First-principles data

At the r²SCAN (VASP) level, substitutional As solute on the Ga site at a coherent (111) twin boundary in As1 Ga1 (F-43m, #216) (twinned by rotation, not reflection, net charge 0) shows a Q_Bader(As), site nearest the fault plane of 0.2 e, a nearest-neighbor As–As distance at the site closest to the fault plane of 2.596 Å, an As off-site displacement (site nearest the fault plane) of 0.01 Å, a Bader charge of As far from the fault of 0.2 e, a shortest As–As neighbour distance d_min at a site remote from the fault of 2.599 Å and an off-site shift Δr(As) at a site remote from the fault of 0.01 Å.